Computed values

MoO2Cl2 adsorbed on the bare (10-10) facet of Ru, coverage 1.09 × 10¹⁴ cm⁻², molecular state | r²SCAN+rVV10 (remark: this method missed its lab check; at best metastable, as a reacted form is lower in r2SCAN+rVV10) | adsorption energy (negative if bound): -4.95 eV
rhombohedral LaAlO3 (R-3c, No. 167), Fe replacing Al (FeAl), minimum-energy configuration at every charge state | DD-r²SCAN (remark: rough, as the host's stress is far from linear; not checked against measurements) | ΔV_rel (q = -1, E_F = E_V): 10.9 Å^3 | relaxation volume (charge state -1, electron reservoir at the CBM): 12.2 Å^3
the gas-phase ligand exchange TaHI4 + BH3 → TaH2I3 + BH2I | collision-limit rate theory on r²SCAN-D4//ωB97X-D3(BJ) (remark: not checked against measurements; no saddle was found, and the real rate may be far lower; the pair may be trapped as a complex) | upper limit to log₁₀ k at 100 °C (high-pressure limit, k in cm³ molecule⁻¹ s⁻¹): -16.2 | upper limit to log₁₀ k at 200 °C (high-pressure limit, k in cm³ molecule⁻¹ s⁻¹): -14.5 | upper limit to log₁₀ k at 300 °C (high-pressure limit, k in cm³ molecule⁻¹ s⁻¹): -13.3 | upper limit to log₁₀ k at 400 °C (high-pressure limit, k in cm³ molecule⁻¹ s⁻¹): -12.4
H interstitial in amorphous In-La-O (In:La = 5:1), averaged across sites | r2SCAN (remark: a learned potential made the glass; not checked against measurements) | lowest single-step proton hopping barrier between O atoms, charge state +1: 0.63 eV | lowest single-jump barrier, M–H → M′–H, charge -1: 0.57 eV
the aqueous equilibrium [Co(H2O)6]²⁺ + C5HF6O2⁻ ⇌ [Co(C5HF6O2)(H2O)4]⁺ + 2 H2O, ligand, in any protonation state: hexafluoroacetylacetonate | r²SCAN-D4/SMD//B3LYP-D4 with 12 explicit outer waters (remark: the same calculation in ωB97M-V/SMD missed its lab check; the method's mean absolute error on like measurements is 2.9 log units) | lg K for complex formation at 25 °C: 7.4
c-BN, B vacancy defect neighboring S replacing N (VB–SN), charge -1, spin 1/2, about C3v symmetry, nucleus: N with 4 B at 1.57 Å, 2.87 Å from the atom with the most spin, mean of 3 alike | HSE06 | spin-up minus spin-down p occupation in the atom's PAW sphere: 0.012 electrons
Ta2AlC (P63/mmc, No. 194), Mn diffusion by exchange with a vacancy, Al-site substitutional–vacancy pair, vacancy also on the Al site | optB86b-vdW on r²SCAN geometries (remark: the same calculation in r2SCAN missed its lab check; diffusion in real samples may be far faster) | activation energy for diffusion including the vacancy formation energy relative to bulk aluminum: 3.85 eV
Si_C near the 4H-SiC(1-100)/SiO2 interface, 4H-SiC region, 2.1 Å from interface no. 2, 4 Si in the site's first coordination shell | HSE06 (remark: one site in one model; one charge is only metastable; includes a wider rearrangement of the stack; its depth differs with its charge; this method missed its lab check; includes rebonding) | Franck–Condon level for +3 → +2 above the valence band top of 4H-SiC: 0.68 eV | E(q = +2, geometry of q = +3) − E(q = +2, relaxed geometry): 0.76 eV | Franck–Condon level for +2 → +3 above the valence band top of 4H-SiC: -0.26 eV | E(q = +3, geometry of q = +2) − E(q = +3, relaxed geometry): 0.18 eV | ΔQ = (Σ m_i ΔR_i²)^½ between charge states +3 and +2: 3.2 amu^½ Å
adsorbate-free Mo (110) facet, surface Mo atom (bonded to 10 Mo, and to I and Ti of the adsorbate; 0.1 Å above the adsorbate-free surface's top heavy atom; one of 2 alike) beside intact adsorbed TiI4, adsorbed at an areal density of 0.89/nm² | r²SCAN on r²SCAN+rVV10 geometries (remark: partly dissociated, with a bond stretched by over 18%; at best metastable, as a reacted form is lower) | initial-state Bader charge of Mo (no core hole): 0.11 e | final-state Bader charge of Mo, including the core-hole charge: -0.34 e
a-InGaO (In:Ga = 3:1), O atom (bonded to 3 In and 1 Ga at 2.12 to 2.21 Å), quenched structure 6, no defects | LAK on r²SCAN geometries (remark: such values missed their lab check; a learned potential made the glass) | ¹⁷O quadrupolar coupling constant C_Q: -3.27 MHz
cleavage of AlHCl2* into AlCl2* + H* on a D0₂₃ ZrAl3(110) slab terminated by Al | harmonic transition-state theory on RPBE//rev-vdW-DF2 | log10 of the forward rate constant in s⁻¹ at 200 °C: 11.0 | log10 of the forward rate constant in s⁻¹ at 300 °C: 11.5 | log10 of the forward rate constant in s⁻¹ at 400 °C: 11.8 | base-10 logarithm of the per-site reverse rate constant in s⁻¹ at 300 °C and unit coverages: 11.7 | common logarithm of the reaction probability per molecule striking the surface from the gas at 300 °C: 0.0
wurtzite GaN (P63mc), Sc on Ga's site next to a vacancy of N, charge -1, spin 1, about Cs symmetry, nucleus: Ga with 3 N at 1.99 to 2.00 Å, 2.87 Å from the atom with the most spin | PBEsol on HSE06 geometries (remark: the ground state is unsure) | ⁶⁹Ga quadrupole coupling constant: 10.9 MHz | Voronoi atomic spin population ρ: 0.253 electrons
a-InZnO (In:Zn = 5:1), In atom (bonded to 5 O and 1 H; to 5 O without the defect; 2.33 Å from the defect) at interstitial H (charge -1; as H on metal; nearest metals In at 1.9 Å, In at 1.9 Å, In at 2.3 Å, In at 3.0 Å and Zn at 3.6 Å) | r2SCAN (remark: such values missed their lab check, which had only other elements; a learned potential made the glass; usually not the lowest form at this charge) | QCC C_Q for In-115: -316 MHz | asymmetry parameter of the nuclear quadrupole interaction: 0.45
gaseous ZrCl2I, name: dichloroiodozirconium | G0W0@ωB97X-D3(BJ)//ωB97X-D3(BJ) (remark: not checked against measurements) | binding energy of occupied level 1, counted from the highest, with levels of like energy grouped: 8.1 eV | binding energy of occupied level 2, counted from the highest, with levels of like energy grouped: 10.4 eV | binding energy of occupied level 3, counted from the highest, with levels of like energy grouped: 11.3 eV | binding energy of occupied level 4, counted from the highest, with levels of like energy grouped: 12.3 eV | binding energy of occupied level 5, counted from the highest, with levels of like energy grouped: 12.6 eV | binding energy of occupied level 6, counted from the highest, with levels of like energy grouped: 13.1 eV
a-InGaO (In:Ga = 1:1), O atom (bonded to 1 In and 2 Ga; 3.44 Å from the defect) at an O vacancy holding two H (charge +2; as one H on metal and a hydroxyl; the missing O was bonded to 2 In and 1 Ga; nearest metals Ga at 1.8 Å, In at 2.3 Å, In at 2.9 Å, In at 3.7 Å and Ga at 3.7 Å) | LAK on r²SCAN geometries (remark: such values missed their lab check; a learned potential made the glass) | ¹⁷O quadrupolar coupling constant C_Q: 4.64 MHz
the product complex of the gas-phase protolysis TaCp(CO)4 + PH3 → Ta(PH2)(CO)4 + CpH, singlet | ωB97X-D3(BJ) | d(H–C) for the bond formed by the reaction: 1.10 Å | H-C MBO (bond formed on reaction): 0.95
monoclinic Ga2O3, C replacing O (CO), charge -1, spin 1/2, on the O site with 3 Ga at a mean 1.87 Å, about Cs symmetry, nucleus: Ga with 6 O at 1.94 to 2.12 Å, 3.43 Å from the atom with the most spin | HSE06 (remark: the isotropic part lacks core polarization) | A_iso(⁶⁹Ga): -7.18 MHz | anisotropic part (A∥ − a_iso)/2 of the ⁶⁹Ga hyperfine interaction: 0.34 MHz
wurtzite AlN (P63mc), interstitial N next to interstitial N, charge +1, C1 symmetry, local vibrational mode: the 2nd highest of 3, shared by the defect's N and N | r2SCAN | mode kinetic energy fraction on one of the two defect N atoms: 0.62 | fraction of the mode's kinetic energy on one N atom 1.41 Å from the defect N atom: 0.18 | mode kinetic energy fraction on the second of the defect's two N atoms: 0.16 | mode kinetic energy fraction on Al at 1.78 Å from the defect's N: 0.02 | tilt of the oscillation direction away from the c-axis for one of the two N atoms of the defect complex: 50 deg
Ir (Fm-3m), randomly placed V atoms on Ir sites, 12.0 per 100 lattice sites | PBEsol | typical d_NN(V–V): 2.80 Å | typical nearest-neighbor distance from V to Ir: 2.62 Å | typical d_NN(Ir–Ir): 2.66 Å
sphalerite ZnSe, Al replacing Zn (AlZn), charge state +1, free-carrier scattering neglected | HSE06 (partly with r²SCAN force constants) + T-matrix and Boltzmann transport (remark: the same calculation in r2SCAN missed its lab check on dopants that give free carriers; the defect's scattering is probably a little low) | lattice thermal conductivity (LTC) with 1 × 10^17 defects/cm^3 at T = 300 K: 17.5 W/mK | phononic thermal conductivity at 300 K with 1 × 10¹⁸ defects per cubic centimeter: 17.5 W/mK | phononic thermal conductivity at 300 K with 1 × 10¹⁹ defects per cubic centimetre: 17.2 W/mK | lattice heat conductivity for 1 × 10²⁰ defects per cubic centimetre at 300 K: 15.2 W/mK | κ_L at 300 K with 1 × 10²¹ defects/cm³: 9.97 W/mK
gaseous Ti(NMe2)(OH)3, name: (dimethylamido)trihydroxotitanium | binary-encounter-Bethe (BEB) theory on G0W0 levels//ωB97X-D3(BJ) (remark: not checked against measurements) | total electron-impact ionization cross section at 10 eV: 0.191 Å² | total electron-impact ionization cross section at 12 eV: 0.632 Å² | total electron-impact ionization cross section at 15 eV: 2.46 Å² | total electron-impact ionization cross section at 20 eV: 6.36 Å² | total electron-impact ionization cross section at 30 eV: 12.1 Å² | total electron-impact ionization cross section at 50 eV: 17.1 Å²
NbAl3 (I4/mmm, No. 139), Ge replacing Nb (GeNb) | optB86b-vdW on r²SCAN geometries (remark: not checked against measurements) | defect formation energy of dissolved Ge, chemical potentials fixed by bulk Ge and bulk Nb: 3.75 eV
monoclinic ZrO2 (P21/c), Y on Zr's site next to interstitial H, charge +1, spin 1/2, about C1 symmetry, nucleus: O with 3 Zr at 2.06 to 2.14 Å, 4.96 Å from the atom with the most spin | HSE06 (remark: a lower, rearranged state exists) | spin-up minus spin-down p occupation in the atom's PAW sphere: 0.019 electrons
interstitial Rh in a-C:H (36 at.% H), charge state q = 0, lowest-energy site per supercell, averaged over supercells | r²SCAN+rVV10 on r²SCAN geometries (remark: not checked against measurements; the glass is a bond-switching model; the glass settled further in some cells) | solution energy with bulk rhodium as the reference state: 1.45 eV | E_sol (ref. free Rh atom): -4.34 eV
TaN (P-62m), Li migration by the vacancy mechanism, on Ta's site, paired with a vacancy of Ta | r2SCAN (remark: not checked against measurements; a structure wasn't relaxed in its final electronic state; activation energies built on it missed their lab check) | E_m in the (001) plane: 4.07 eV | upper bound on the 3D migration barrier: 4.55 eV | highest transition-state energy among the impurity hops, referenced to the ground-state impurity–vacancy complex: 1.27 eV
RuAl (Pm-3m, No. 221), Ar on Ru's site near Ru on Al's site | RPBE (remark: not checked against measurements; may not be converged with the cell's size; it's magnetic in only some functionals) | formation energy relative to that of Ar on Al's site: -0.50 eV
gas-phase ligand exchange Ir(hfac)(CO)2 + SiH2Cl2 → IrCl(CO)2 + SiH2ClOC(CF3)(CHC(CF3)(O)), hfac: hexafluoroacetylacetonate | transition-state theory with Eckart tunneling on PW6B95-D3(BJ)//ωB97X-D3(BJ) (remark: not checked against measurements) | log₁₀ of the rate coefficient in cm³ molecule⁻¹ s⁻¹ at 100 °C in the high-pressure limit: -28.6 | log₁₀ of the rate coefficient in cm³ molecule⁻¹ s⁻¹ at 200 °C in the high-pressure limit: -25.9 | log₁₀ of the rate coefficient in cm³ molecule⁻¹ s⁻¹ at 300 °C in the high-pressure limit: -24.1 | log₁₀ of the rate coefficient in cm³ molecule⁻¹ s⁻¹ at 400 °C in the high-pressure limit: -22.8
gas-phase protolysis TaH2(NH2)Cp2 + NH3 → TaH(NH2)2Cp2 + H2 | transition-state theory with Eckart tunneling on ωB97M-V//ωB97X-D3(BJ) (remark: this method missed its lab check on rates) | log₁₀ of the rate coefficient in cm³ molecule⁻¹ s⁻¹ at 100 °C in the high-pressure limit: -30.9 | log₁₀ of the rate coefficient in cm³ molecule⁻¹ s⁻¹ at 200 °C in the high-pressure limit: -27.1 | log₁₀ of the rate coefficient in cm³ molecule⁻¹ s⁻¹ at 300 °C in the high-pressure limit: -24.6 | log₁₀ of the rate coefficient in cm³ molecule⁻¹ s⁻¹ at 400 °C in the high-pressure limit: -22.8
cubic ZnS, Ag replacing Zn (AgZn), spin state with total moment 2 μB for defect charge +1 and 1 μB for defect charge 0 | HISS (remark: such values missed their lab check) | vertical emission energy for recombination of a conduction band electron with the defect in charge state +1: 3.58 eV | vertical photoionisation energy for hole release from charge state +1: 0.34 eV
a-InZnO (In:Zn = 1:1), O atom (bonded to 1 In and 3 Zn; 3.84 Å from the defect) at an O vacancy (charge +2; the missing O was bonded to 1 In and 3 Zn; nearest metals In at 1.9 Å, Zn at 2.2 Å, Zn at 2.6 Å, Zn at 3.0 Å and Zn at 3.3 Å) | r2SCAN (remark: not checked against measurements; a learned potential made the glass; includes a lasting rearrangement of the glass; without the cell's charged background, about 0.2 eV higher per unit of positive charge; with the core hole its sign may differ) | O 1s BE shift (initial state only) vs. mean O BE of the defect-free film: -0.32 eV | initial-state O 1s core-level binding energy shift relative to the same atom in the defect-free structure: -0.02 eV
an In vacancy near the interface of HfO2 on In-terminated InAs(001), 0.2 Å into the InAs from interface 2, the lower cation-terminated (001) face of InAs against HfO2, at a site bonded to 2 As + 3 O | TASK (remark: one site in one model; includes a wider rearrangement of the stack; the defect moves or rebonds away from this site; not converged with the cell's size; the same calculation in HSE06 missed its lab check) | (+1/-1) charge transition level above the VBM of InAs: 0.37 eV
hexagonal 2H-WSe2 (P63/mmc) with W sites 4.17% occupied by Zr (6.7×10²⁰ dopants/cm³), bulk layered phase, periodic dopants (q = 0), cell fixed to the undoped r2SCAN+rVV10 lattice | r²SCAN+rVV10 (remark: not checked against measurements; rough, as the carriers share unlike valleys) | mean Δa/a_0 (free cell): 0.170 % | relative change in lattice parameter c on relaxing the cell: -0.745 % | in-plane lattice strain (⊥ c) on relaxing the cell: 0.627 % | relative change in lattice parameter per unit dopant concentration: 2.53 Å^3 | calculated strain-induced band-gap shift (dopant lattice strain only): -0.042 eV